| formula | space group | system | functional | remark | result |
|---|---|---|---|---|---|
| CoNa2F2Cl2 | #12 | spins 90° spiral | DFT-PBEsol | - | mean distance to the nearest neighbour 2.174 Å |
| CS2 (carbon bisulfide) | #205 | - | r2SCAN+rVV10 | - | mean electron effective mass 2.02 m_e |
| CdInLaTeSe2 | #6 | - | r2SCAN+rVV10 | - | volume 32.5 Å³/atom |
| Sc2AsTe | #166 | +3% uniaxial strain along [11-20], other dimensions held | DFT-r2SCAN | - | mean distance to the nearest neighbour 2.779 Å; shortest distance from Sc to its first shell of neighbours 2.708 Å; longest distance from Sc to its first shell of neighbours 3.037 Å |
| MgIrSrBa | #160 | -2.4% biaxial strain in the (0001) plane | DFT-r2SCAN | doubtful | mean Fermi velocity 3.269 10⁵ m/s |
| Co2TiTa | #47 | P4/mmm order | DFT-PBEsol | - | volume 13.2 Å³/atom |
| KCNTe | #57 | - | DFT-PBEsol | - | mean electronic relative permittivity 3.817; long-wavelength refractive index (mean over directions) 1.954 |
| Al5RuCuCo2Pt | #8 | - | EV93 | - | theoretical band gap 0.00 eV |